{"compound": "GaN", "system": "Li substitutional on Ga neighboring a Si substitutional on Ga, Cs geometry, charge q = 0", "method": "r2SCAN", "mean distance from Si to 4 N neighbours (for the defect's Si) [Å]": 1.776, "mean distance from Li to 3 N neighbours (for the defect's Li) [Å]": 1.991, "net spin moment [μB]": 1}